Simulation summary

Task: estimate the r2SCAN ΔSCF on r2SCAN+rVV10 geometries result for a C atom (in C4H10AlO; bonded to H, O and 2 C) of reacted AlMe2(OiPr) (split into C4H10AlO (on Hf and O) and CH3 (on Hf)) on bare monoclinic HfO2(001) (coverage 0.95 per nm²) (remark: not checked against measurements; the surface is metastable, as it has a lower form; other products may be lower).
Answer: C 1s core-level shift (CLS) referenced to the C atom with H, O and 2 C neighbors in gas-phase Al(CH3)2(OiPr) 0.06 eV, initial-state part of the C 1s shift (relative to C bonded to H, O and 2 C in gaseous AlMe2(OiPr)) 1.21 eV and ΔBE_fs(C 1s) relative to C bonded to H, O and 2 C in gas-phase AlMe2(OiPr) -1.15 eV

Task: estimate the DFT-HSE06 result for H interstitial in 3:1:2 (In:W:Zn) amorphous In-W-Zn oxide (realization no. 1 of the 155-atom cell, electron chemical potential at the CBM, atomic reference ½H₂) (remark: a learned potential made the glass; not checked against measurements).
Answer: lowest defect formation energy over all sites, charge state +1 -0.51 eV and most-stable-site formation energy (charge -1, only hydridic H counted at -1) 0.17 eV

Q: What does LDA on r2SCAN+rVV10 geometries give for a short-circuited TiN(111)/Al₀.₆₇Sc₀.₃₃N(0001)/TiN(111) capacitor with a wurtzite film and Ti-terminated electrodes (8 cation planes thick, ordered alloy with zigzag chains of the rarer cation, rock-salt TiN strained to fit the film, abrupt single-domain model, polarized from bottom to top, with one N vacancy in the layer of cation plane 4 from the bottom, one per 55 Å², neutral cell) (remark: not checked against measurements; the electrode is strained by up to 5.6%)?
A: The uncorrected vacancy formation energy referenced to N₂ at 0 K is 4.88 eV.

Task: estimate the r2SCAN+rVV10 result for a Wᵢ center in ordered Mg₀.₇₅Cd₀.₂₅Te (space group #215) (alloy with an ordered atomic arrangement).
Answer: Bader charge of the W atom in charge state +3 0.82 e and Bader charge of the W atom in charge state 0 0.27 e

Q: What does RPBE-D3(0) on r2SCAN+rVV10 geometries give for one Br atom on freestanding graphene bearing a divacancy whose 4 pore-rim carbon atoms have been exchanged for O (remark: barely checked against measurements)?
A: The E_ads at the preferred site (vs. isolated atom, > 0 if bound) is 1.33 eV, the E(adsorbed) − E(sheet) − ½E(Br₂), deepest site is -0.22 eV and the ΔE vs a pristine-sheet adatom (deepest site) is -0.53 eV.

Q: What does G0W0@ωB97X-D3(BJ)//ωB97X-D3(BJ) give for gaseous CH3CHFCH3 (name: 2-fluoropropane) (remark: not checked against measurements)?
A: The vertical ionization energy from occupied level 10 (counted from the HOMO, degenerate levels as one) is 20.3 eV, the vertical ionization energy from occupied level 11 (counted from the HOMO, degenerate levels as one) is 23.1 eV, the vertical ionization energy from occupied level 12 (counted from the HOMO, degenerate levels as one) is 25.5 eV and the vertical ionization energy from occupied level 13 (counted from the HOMO, degenerate levels as one) is 36.9 eV.

Task: estimate the r2SCAN on r2SCAN+rVV10 geometries result for a C atom (bonded to 3 H and N; 2.6 Å above the adsorbate-free surface's top heavy atom; one of 5 alike) of intact adsorbed HfCp(NMe2)3 on beta-Ga₂O₃ (010) (clean surface) (adsorbate coverage of 0.73 per nm²) (remark: the surface is metastable, as it has a lower form; partly dissociated, with a bond stretched by over 18%; a bond of the surface opens).
Answer: Bader effective charge of carbon in the ground state 0.28 e, final-state Bader charge of C, including the core-hole charge -0.82 e, increase in the adsorbate's Bader electron population with the core hole (an overestimate of the charge transfer) 0.19 and initial-state C 1s CLS range over like atoms (max − min) 0.74 eV

Task: estimate the HSE06 + one-dimensional multiphonon theory result for a Tc_Al center in wurtzite AlN (space group #186) (μ_tot(q = 0) = 0 μB, μ_tot(q = -1) = 1 μB, q = -1 in a metastable atomic configuration) (remark: from an extrapolated curve; such values missed their lab check badly, and real capture can be far faster).
Answer: direct multiphonon-emission cross section for conduction-band electron capture at 300 K, q = 0 9.4e-18 cm², direct multiphonon-emission cross section for conduction-band electron capture at 150 K, q = 0 1.1e-17 cm², direct multiphonon-emission cross section for conduction-band electron capture at 450 K, q = 0 1e-17 cm², electron capture coefficient C_n at 300 K by direct multiphonon capture, initial charge state 0 2e-10 cm³/s and apparent activation energy for thermally activated electron capture, from σ_n(T) near 300 K, capture at charge 0 0.00 eV

Q: What does r2SCAN with a full core hole give for an O atom (neighbours In at 2.08 Å (which has 5 O), In at 2.12 Å (5 O), In at 2.12 Å (5 O); 2.68 Å from the defect) at an O vacancy (charge +2; the missing O was bonded to 3 In; nearest metals In at 2.4 Å, In at 2.6 Å, In at 2.8 Å, In at 2.8 Å and Ga at 2.9 Å) in amorphous In-Ga mixed oxide with a molar In-to-Ga ratio of 3:1 (smeared by 1 eV, energy axis anchored to the peak position measured for ZnO) (remark: such values missed their lab check; a learned potential made the glass)?
A: The O K-edge onset energy (σ = 0.25 Mb) is 531.14 eV, the O K-edge XAS centroid (528–548 eV) is 537.99 eV, the position of the 1st of 4 absorption peaks at the O K edge is 533.4 eV, the O K-edge absorption peak energy (2nd of 4 peaks) is 537.3 eV, the energy of the 3rd of 4 absorption maxima at the oxygen K edge is 539.6 eV and the O K-edge XAS peak position (4th of 4 peaks) is 544.1 eV.

Q: What does DD-r2SCAN give for the Al_C–Vac_C complex in cubic diamond (C) (total magnetic moment 0 μB for q = +1 and 1 μB for q = 0) (remark: such values missed their lab check)?
A: The FWHM at 0 K of the luminescence from electron capture by a centre of charge +1 is 0.25 eV and the 0 K emission peak width (FWHM) for capture of a VBM hole by the 0 charge state is 0.26 eV.

Task: estimate the PBEsol at r2SCAN's lattice result for the C_As–Sn_Ga complex in zincblende GaAs (charge 0, C3v symmetry, local vibrational mode: the highest of 2, 2-fold degenerate).
Answer: harmonic vibrational frequency (64-site supercell, single k-point) 558 cm^-1

Task: estimate the r2SCAN on HSE06 geometries result for the Ge_Zr–Ta_Zr complex in monoclinic ZrO₂ (space group #14) (charge 0, spin 1/2, about C1 symmetry, nucleus: Zr with 7 O at 2.05 to 2.28 Å, 3.65 Å from the atom with the most spin) (remark: this charge is never the stable one).
Answer: spin-up minus spin-down electron count in the atom's Voronoi cell 0.012 electrons

Task: estimate the CCSD(T)//ωB97X-D3(BJ) result for the gas-phase dissociation BH(iPr)2 → BH(iPr) + iPr (remark: not checked against measurements).
Answer: bond dissociation energy (BDE) at 0 K 4.17 eV

Task: estimate the HISS result for an N dangling bond (backed by two Si) with added H near the interface of Si3N4 on Si(001) (3.1 Å into the amorphous Si3N4 from interface 1) (remark: one site in one model; a lower structure may be missing; not checked against measurements).
Answer: passivation energy E_pass vs. molecular H₂ (E_F = E_v + E_g/2 of Si, exothermic if negative) -1.72 eV

Q: What does HSE06 on r2SCAN+rVV10 geometries give for wurtzite AlN with Be on 12.5% of the cation sites and Hf on 12.5% of the cation sites (stress-free, one quasi-random Al36Be6Hf6N48 cell, uniform polarization reversal through the layered hexagonal structure)?
A: The theoretical bandgap energy (at the transition state) is 2.59 eV.

Q: What does DFT-r2SCAN give for an O atom (bonded to 1 In and 3 Zn at 1.98 to 2.12 Å) in amorphous In-Zn mixed oxide with a molar In-to-Zn ratio of 1:3 (pristine, quenched model 7) (remark: such values missed their lab check; a learned potential made the glass)?
A: The ¹⁷O quadrupole coupling C_Q (eQV_zz/h) is 2.89 MHz and the η (EFG) is 0.04.

Task: estimate the DFT-r2SCAN result for the Ti_Al + O_i defect complex in RuAl intermetallic (space group #221) (CsCl prototype, 108-site supercell, pair distance 1.92 Å, no common host neighbour, O coordinated by 1 Al) (remark: not checked against measurements).
Answer: binding energy E_b (positive values indicate an attractive interaction) 0.243 eV

Q: What does HSE06 on r2SCAN geometries give for an O atom (bonded to 1 In, 1 Ga and 1 Zn; to 1 In, 1 Ga and 2 Zn without the defect; 3.46 Å from the defect) at an O vacancy (charge +2; the missing O was bonded to 1 In and 2 Ga; nearest metals Ga at 1.8 Å, In at 2.4 Å, Ga at 2.7 Å, Ga at 3.2 Å and In at 3.6 Å) in non-crystalline In–Ga–Zn oxide with [In]:[Ga]:[Zn] = 1:1:2 (remark: such values missed their lab check; a learned potential made the glass)?
A: The ¹⁷O quadrupole coupling C_Q (eQV_zz/h) is 5.64 MHz.

Task: estimate the DFT-r2SCAN result for a Ga atom (bonded to 4 O; 3.39 Å from the defect) at an O vacancy (charge +2; the missing O was bonded to 2 Ga and 1 Zn; nearest metals Ga at 1.9 Å, Ga at 2.1 Å, Zn at 2.5 Å, Ga at 3.4 Å and Ga at 3.5 Å) in amorphous Ga-Zn mixed oxide with a molar Ga-to-Zn ratio of 2:1 (remark: not checked against measurements; a learned potential made the glass; without the cell's charged background, about 0.2 eV higher per unit of positive charge; with the core hole its sign may differ).
Answer: Ga 1s XPS binding energy shift (initial-state approximation) referenced to the mean of all Ga sites in the defect-free film 0.74 eV and initial-state Ga 1s core-level binding energy shift relative to the same atom in the defect-free structure 0.44 eV

Task: estimate the harmonic transition-state theory on r2SCAN+rVV10//rev-vdW-DF2 result for Al(CH₃)₂Cl* + NiCl₂* -> Al(CH₃)₂Cl₂* + NiCl* on Al-terminated Ni₂Al₃ (101̄1) (remark: the same calculation in rev-vdW-DF2 missed its lab check on barriers; a lower path, on which other bonds change too, may exist).
Answer: base-10 logarithm of the per-site forward rate constant in s⁻¹ at 200 °C and unit coverages 2.0, base-10 logarithm of the per-site forward rate constant in s⁻¹ at 300 °C and unit coverages 3.9, base-10 logarithm of the per-site forward rate constant in s⁻¹ at 400 °C and unit coverages 5.2 and 300 °C reverse rate constant per site at unit coverages, log10(k/s⁻¹) 4.7

Q: What does LAK on r2SCAN geometries give for an O atom (bonded to 2 In and 1 Zn; to 3 In and 1 Zn without the defect; 2.78 Å from the defect) at an O vacancy (charge +2; the missing O was bonded to 1 In and 3 Zn; nearest metals Zn at 1.8 Å, Zn at 2.0 Å, In at 2.7 Å, Zn at 2.7 Å and In at 3.3 Å) in amorphous In-Zn mixed oxide with a molar In-to-Zn ratio of 2:1 (remark: such values missed their lab check; a learned potential made the glass)?
A: The ¹⁷O quadrupole coupling C_Q (eQV_zz/h) is -2.36 MHz.

Task: estimate the HSE06 at r2SCAN's lattice result for the O_N–Sn_Ga complex in wurtzite GaN (space group #186) (charge 0, Cs symmetry, local vibrational mode: the only one, in a phonon gap) (remark: its lab check passed, but had no case like this).
Answer: ω_harm 357 cm^-1

Q: What does BEEF-vdW on rev-vdW-DF2 geometries give for an ordered monolayer of the alkene C9H10 (Si-H* + R-CH=CH2 → Si-CH2CH2R*, R = benzyl) on (111) face of Si with one Si–H bond per top-layer atom (molecular coverage 3.13 nm⁻², 2 per periodic cell) (remark: not checked against measurements)?
A: The grafting energy per molecule from the vapour onto the ungrafted surface (favourable when negative) is -1.53 eV.

Q: What does r2SCAN on r2SCAN+rVV10 geometries give for an O atom (bonded to C; one of 2 alike) of intact adsorbed W(CO)6 on clean (100) facet of the cubic polymorph of TaN (distorted structure) (adsorbate coverage of 0.65 per nm²) (remark: the thin slab distorts; the surface is metastable, as it has a lower form; a lower magnetic state wasn't used; a charge-transfer final state, so the main line may lie higher)?
A: The final-state Bader charge of O, including the core-hole charge is -0.73 e and the increase in the adsorbate's Bader electron population with the core hole (an overestimate of the charge transfer) is 0.88.

Q: What does transition-state theory on r2SCAN+rVV10 give for a single W adatom on the Cu(100) surface whose outermost layer is one-quarter Zn (remark: not checked against measurements; the adatom is metastable, as it's lower once it enters or rearranges the surface; functionals disagree on its spin; the added element's arrangement is assumed)?
A: The k_hop per path along the easiest direction (T = 25 °C) is 0.74 s⁻¹, the k_hop per path along the easiest direction (T = 100 °C) is 240 s⁻¹, the k_hop per path along the easiest direction (T = 250 °C) is 180000 s⁻¹ and the k_hop per path along the easiest direction (T = 400 °C) is 7e+06 s⁻¹.

Q: What does DFT-HSE06 give for a Nb_La center in bixbyite La₂O₃ (substitutional on Wyckoff letter d (multiplicity 24), surrounded by 6 oxygen atoms averaging 2.45 Å away) (remark: a charge may not be stable)?
A: The q_min (lowest stable charge state) is -2 e.

Task: estimate the DFT-r2SCAN result for interstitial Ta (Taᵢ) diffusion in HfB₂ (hafnium boride) (space group #191) (remark: not checked against measurements).
Answer: E_int − E_min, with E_int for the true interstitial and E_min for the lowest-energy form, on a host site 0.00 eV

Task: estimate the DD-PBE0 on HSE06 geometries result for the As_Si–Si_C complex in 4H-SiC (4H host, C-sublattice h site and Si-sublattice k site, 0 charge state, spin-1/2, near-Cs symmetry) (remark: this charge is never the stable one).
Answer: net unpaired spin on all arsenic atoms combined 0.15 electrons, net unpaired spin on all carbon atoms combined 0.50 electrons and net unpaired spin on all silicon atoms combined 0.35 electrons

Task: estimate the transition-state theory on r2SCAN+rVV10 result for the ligand transfer O* + Hacnac → O-H* + acnac* (acnac = 4-iminopent-2-en-2-olate), which hands acnac to a top Al atom (originally bonded to 3 O) on bare alpha-Al₂O₃(0001) (simulation cell with a 1.37 nm² cross-section parallel to the surface) (remark: not checked against measurements).
Answer: log10 of the unimolecular rate constant in s⁻¹ at 150 °C, adsorbed state to transition state 9.6, log10 of the unimolecular rate constant in s⁻¹ at 250 °C, adsorbed state to transition state 10.2 and log10 of the unimolecular rate constant in s⁻¹ at 350 °C, adsorbed state to transition state 10.7

Task: estimate the DFT-HSE06 result for In_Hf near the a-HfO₂/a-InGa₃Zn₂O₈ interface (at a depth of 0.6 Å in amorphous HfO₂ from interface 2, 6-fold coordinated by O) (remark: one site in one model; includes a wider rearrangement of the stack; involves a charge at which the stack's own anions bond to each other; not converged with the cell's size; this method missed its lab check; includes rebonding).
Answer: mass-weighted displacement ΔQ between charge states +1 and -1 23.7 amu^½ Å

Q: What does DFT-r2SCAN give for an O atom (bonded to 2 In and 2 Ga; 3.64 Å from the defect) at an O vacancy holding one H (charge -1; as H on metal; the missing O was bonded to 2 In and 1 Ga; nearest metals In at 2.0 Å, In at 2.1 Å, Ga at 2.1 Å, Zn at 2.7 Å and Zn at 3.2 Å) in non-crystalline In–Ga–Zn oxide with [In]:[Ga]:[Zn] = 2:1:1 (remark: such values missed their lab check; a learned potential made the glass; it may ionize in a larger cell; metals trap two of the electrons, and in HSE06 such forms are almost never as stable as charge +1)?
A: The ¹⁷O quadrupole coupling C_Q (eQV_zz/h) is -2.80 MHz and the η (EFG) is 0.75.

Task: estimate the PBE0-D3(BJ) on r2SCAN+rVV10 geometries result for the reaction Si-CH3 + CH3OH → Si-OCH3 + CH4 of one molecule with one Si-CH3 bond in OSG network (SiCOH) of composition Si₃₀C₁₀O₅₅H₃₀ with a third as many CH3 groups as silicon atoms (attack at the Si of one SiO3C1 unit, 1.83 Å bond picked for low final-state energy, leaving C attached to 3 H and 1 Si at 110°, 111° and 112° to this bond) (remark: barely checked against measurements; the glass is a bond-switching model; probably about 0.2 eV too low, to judge by coupled cluster on molecules).
Answer: barrier height ΔE‡ relative to the infinitely separated molecule and glass 1.93 eV and activation energy E_a from the lowest-energy pre-reaction state at the bond 2.35 eV